Computed values

Compound	Method	Remark	Formation energy when neutral (from graphite, H2 gas and α-S) [eV]
2H-WS₂ (monolayer, free-standing), defect: CH₃_S	r²SCAN+rVV10	the same atoms are lower as another defect; not checked against measurements	3.31